Computed values

1. intermetallic YScNi<sub>4</sub> (F-43m, cubic): DFT (r2SCAN) energy of formation -0.42 eV per atom